First-principles data

| formula | system | theory | remark | result |
|---|---|---|---|---|
| single Mo_Ru defect on a site 2.3 Å under the stepped (10-15) surface of Ru | - | BEEF-vdW on rescaled rev-vdW-DF2 geometries | the same calculation in rev-vdW-DF2 missed its lab check on pure metals | formation energy of substitutional Mo on the Ru site (referenced to the elemental solids) -0.58 eV; solute segregation energy (zero at the corresponding site 3.9 Å deep, negative where this site is more stable) -0.23 eV |
| Ag substituting for one W atom at a depth of 4.4 Å in W(110) | - | BEEF-vdW on rescaled rev-vdW-DF2 geometries | the same calculation in rev-vdW-DF2 missed its lab check on pure metals | formation energy of substitutional Ag on the W site (referenced to the elemental solids) 2.60 eV |
| Mo substituting for one Ni atom at a depth of 0.5 Å in Ni/Si-terminated NiSi(111) | indexed with b < a < c | BEEF-vdW on rescaled rev-vdW-DF2 geometries | the same calculation in rev-vdW-DF2 missed its lab check on pure metals | reaction energy for substituting Mo for Ni, consuming solid Mo and forming ferromagnetic solid Ni 1.58 eV; solute segregation energy (zero at the corresponding site 4.0 Å deep, negative where this site is more stable) 0.28 eV |
| one F atom filling a single Si vacancy in the top atomic layer of the Si-terminated (111) facet of CoSi2 | - | RPBE on rescaled rev-vdW-DF2 geometries | the same calculation in rev-vdW-DF2 missed its lab check on pure metals; the thin clean slab is slightly more stable with its upper planes slid | substitution energy ΔE_sub (F source: HF gas minus 0.5 H2, Si sink: solid Si) 1.43 eV; solute segregation energy (zero at the corresponding site 6.1 Å deep, negative where this site is more stable) -1.64 eV |
| single Ge-for-Sc substitution 0.2 Å under the mixed Al–Sc termination of Al3Sc(111) | - | BEEF-vdW on rescaled rev-vdW-DF2 geometries | the same calculation in rev-vdW-DF2 missed its lab check on pure metals | formation energy of substitutional Ge on the Sc site (referenced to the elemental solids) 1.96 eV; solute segregation energy (zero at the corresponding site 4.9 Å deep, negative where this site is more stable) -1.06 eV |
| Ag-substituted tetragonal MoSi2(112) (Si-terminated, one Si → Ag, site depth 2.5 Å) | - | RPBE on rescaled rev-vdW-DF2 geometries | the same calculation in rev-vdW-DF2 missed its lab check on pure metals | formation energy of substitutional Ag on the Si site (referenced to the elemental solids) 2.92 eV; solute segregation energy (zero at the corresponding site 4.4 Å deep, negative where this site is more stable) -0.14 eV |
| Ru in place of one Si atom 5.3 Å below the Si-terminated ZrSi2(021) surface | axes c < a < b, Ru relaxes off the site | rev-vdW-DF2 | this method missed its lab check on pure metals | formation energy of substitutional Ru on the Si site (referenced to the elemental solids) 1.22 eV |
| Ag in place of one Si atom in the top plane of the Si-terminated TaSi2(10-12) surface | - | RPBE on rescaled rev-vdW-DF2 geometries | the same calculation in rev-vdW-DF2 missed its lab check on pure metals | formation energy of substitutional Ag on the Si site (referenced to the elemental solids) 1.38 eV; solute segregation energy (zero at the corresponding site 4.2 Å deep, negative where this site is more stable) -1.00 eV |
| As in place of one Si atom in the top plane of the Si/Ti-terminated C54-TiSi2(131) surface | axes a < b < c | RPBE on rescaled rev-vdW-DF2 geometries | the same calculation in rev-vdW-DF2 missed its lab check on pure metals | energy change on replacing one silicon atom with arsenic drawn from gaseous AsH3 less 3/2 H2, the removed atom going to solid silicon -1.13 eV; solute segregation energy (zero at the corresponding site 4.6 Å deep, negative where this site is more stable) -0.80 eV |
| Br_Ni in δ-Ni2Si(100) (Ni-terminated, 4.4 Å below the surface) | indexed with b < a < c | RPBE on rescaled rev-vdW-DF2 geometries | the same calculation in rev-vdW-DF2 missed its lab check on pure metals; the clean slab may be magnetic; metastable, as a structure with a displaced host atom lies over 1 eV lower | substitution energy with Br referenced to HBr(g) − ½ H2(g) and Ni to ferromagnetic bulk Ni 5.73 eV |
| MnP-type RhSi(011) slab in which one Rh atom 0.5 Å below the Si-terminated surface is replaced by N | N relaxes to an off-site position, axes chosen so that b < a < c | RPBE on rescaled rev-vdW-DF2 geometries | the same calculation in rev-vdW-DF2 missed its lab check on pure metals | energy change on replacing one rhodium atom with nitrogen drawn from gaseous NH3 less 3/2 H2, the removed atom going to solid rhodium 3.27 eV; solute segregation energy (zero at the corresponding site 3.3 Å deep, negative where this site is more stable) -0.47 eV |
| Hf substituting for one Pt atom at a depth of 4.6 Å in Pt(111) | - | RPBE on rescaled rev-vdW-DF2 geometries | the same calculation in rev-vdW-DF2 missed its lab check on pure metals | formation energy of substitutional Hf on the Pt site (referenced to the elemental solids) -4.50 eV |
| Ni in place of one Rh atom 0.7 Å below the stepped Rh(211) surface | - | r²SCAN+rVV10 on rescaled rev-vdW-DF2 geometries | the same calculation in rev-vdW-DF2 missed its lab check on pure metals; the slab may have a lower magnetic state | E_f(Ni_Rh) referenced to solid Rh and FM bulk Ni 0.14 eV; solute segregation energy (zero at the corresponding site 4.5 Å deep, negative where this site is more stable) -0.15 eV |
| one Pt atom filling a single Al vacancy in the top atomic layer of the Al-terminated (110) facet of Al3Ta | - | BEEF-vdW on rescaled rev-vdW-DF2 geometries | the same calculation in rev-vdW-DF2 missed its lab check on pure metals | formation energy of substitutional Pt on the Al site (referenced to the elemental solids) -0.72 eV; solute segregation energy (zero at the corresponding site 5.3 Å deep, negative where this site is more stable) -0.06 eV |
| Zn in place of one Pt atom 4.0 Å below the Si-terminated PtSi(011) surface | axes b < a < c | RPBE on rescaled rev-vdW-DF2 geometries | the same calculation in rev-vdW-DF2 missed its lab check on pure metals | formation energy of substitutional Zn on the Pt site (referenced to the elemental solids) 2.09 eV |
| Ru in place of one Al atom 5.5 Å below the Al-terminated γ-TiAl(110) surface | indices of the four-atom cell | r²SCAN+rVV10 on rescaled rev-vdW-DF2 geometries | the same calculation in rev-vdW-DF2 missed its lab check on pure metals; the slab may have a lower magnetic state | formation energy of substitutional Ru on the Al site (referenced to the elemental solids) -0.12 eV |